According to r2SCAN+rVV10, monoclinic ordered Sc0.25In0.75N [Cm] has a net magnetic moment of 0.00 μB/atom. At the r2SCAN+rVV10 level, rhombohedral carbonyl sulphide [R3m] shows a shear modulus of 5 GPa and a Young's modulus of 12 GPa. At the DFT-HSE06 level, orthorhombic TaZn2N3 [Cmc21] (spin-unpolarized) shows a formation energy of -0.35 eV/atom. At the DFT-r2SCAN level, monoclinic Pd8Ge2Te [C2/m] shows a net magnetic moment of 0.00 μB/atom.